When an antiparallel bilayer of CdI2-type ZnCl2 on GaS in AbbA AcB stacking (sites lettered from the bottom, anions in capitals, strained to a common lattice) is calculated with HSE06-D3(BJ) on r²SCAN+rVV10 geometries (remark: not checked against measurements), the electrostatic potential step (vacuum above minus below) is 29.4 mV.

When Pt(CH3)3Cp adsorbed on Pt(111) is calculated with r²SCAN+rVV10//rev-vdW-DF2 (remark: the same calculation in rev-vdW-DF2 missed its lab check), the formation energy (against Pt(CH3)3Cp(g)) is -1.66 eV and the formation energy (against Pt(s), CH4(g) and H2(g)) is 8.60 eV.

When the exit-channel complex of the gas-phase Ga(C$_2$H$_5$)$_3$ + O → Ga(C$_2$H$_4$)(C$_2$H$_5$)$_2$ + OH abstraction (S = 1) is calculated with PW6B95-D3(BJ)//ωB97X-D3(BJ) (remark: not checked against measurements), the enthalpy at 298 K relative to the separated reactants is -226.8 kJ/mol.

We ran G0W0@ωB97X-D3(BJ)//ωB97X-D3(BJ) on gaseous CoO(OH) (name: hydroxooxocobalt) (remark: not checked against measurements) and found that its binding energy of occupied level 7 (counted from the highest, with levels of like energy grouped) is 12.0 eV, its binding energy of occupied level 8 (counted from the highest, with levels of like energy grouped) is 12.3 eV, its binding energy of occupied level 9 (counted from the highest, with levels of like energy grouped) is 12.3 eV, its binding energy of occupied level 10 (counted from the highest, with levels of like energy grouped) is 13.1 eV, its binding energy of occupied level 11 (counted from the highest, with levels of like energy grouped) is 14.0 eV and its binding energy of occupied level 12 (counted from the highest, with levels of like energy grouped) is 14.6 eV.